[DFT-r2SCAN] MoZrCN (P4mm) (remark: doubtful: two programs disagree under PBEsol): power reflection coefficient at 589 nm = 53.76 %, imaginary part of the refractive index at 589 nm = 3.098
[DFT-r2SCAN] UCu2Si2 (I4/mmm): power reflection coefficient at 589 nm = 50.77 %, n(589 nm) = 3.618, imaginary part of the refractive index at 589 nm = 2.841, n(193 nm) = 2.021, imaginary part of the refractive index at 193 nm = 2.379
[DFT-PBEsol] VNi2Si (P21/m): power reflection coefficient at 589 nm = 59.91 %, n(589 nm) = 3.491, imaginary part of the refractive index at 589 nm = 3.829, n(193 nm) = 1.878, imaginary part of the refractive index at 193 nm = 2.013
[DFT-PBEsol] ScPt2Au (P4/mmm): power reflection coefficient at 589 nm = 64.40 %, n(589 nm) = 5.480, imaginary part of the refractive index at 589 nm = 4.426, imaginary part of the refractive index at 193 nm = 1.681, lowest zone-center optical phonon frequency (negative if imaginary) = 111.6 1/cm
[r2SCAN-L] UNi4Zn (F-43m): power reflection coefficient at 589 nm = 59.48 %, n(589 nm) = 3.514, imaginary part of the refractive index at 589 nm = 3.784, n(193 nm) = 1.271, imaginary part of the refractive index at 193 nm = 2.471
[DFT-r2SCAN] Cu7Si2 (P-3m1), at 12 GPa: power reflection coefficient at 589 nm = 42.09 %, n(589 nm) = 1.583, imaginary part of the refractive index at 589 nm = 2.065, n(193 nm) = 1.692, imaginary part of the refractive index at 193 nm = 1.905
[DFT-HSE06] SrTaNO2 (Pmc21) (remark: doubtful: two programs disagree under PBEsol): power reflection coefficient at 589 nm = 16.94 %, imaginary part of the refractive index at 193 nm = 0.968
[DFT-r2SCAN] PbCa2CuSi2O8 (P-3m1): power reflection coefficient at 589 nm = 11.87 %, n(589 nm) = 2.036, imaginary part of the refractive index at 589 nm = 0.151, n(193 nm) = 2.421, imaginary part of the refractive index at 193 nm = 0.672
[TM] Ta3W5 (R32): power reflection coefficient at 589 nm = 62.60 %, n(589 nm) = 3.742, imaginary part of the refractive index at 589 nm = 4.188, n(193 nm) = 2.031, imaginary part of the refractive index at 193 nm = 2.848
[r2SCAN-L] Mn3Ta5 (P4/mmm): power reflection coefficient at 589 nm = 61.52 %, n(589 nm) = 4.807, n(193 nm) = 1.508, imaginary part of the refractive index at 193 nm = 2.948
[WC] YWAs3 (P21/m), -1.5% biaxial strain in the (001) plane: power reflection coefficient at 589 nm = 39.50 %, n(589 nm) = 2.629, imaginary part of the refractive index at 589 nm = 2.053, n(193 nm) = 1.549, imaginary part of the refractive index at 193 nm = 1.706
[DFT-r2SCAN] rhombohedral perovskite LaCuO3, -1% uniaxial strain along [0001]: power reflection coefficient at 589 nm = 42.94 %, n(589 nm) = 1.243, imaginary part of the refractive index at 589 nm = 1.919, n(193 nm) = 2.025, imaginary part of the refractive index at 193 nm = 1.043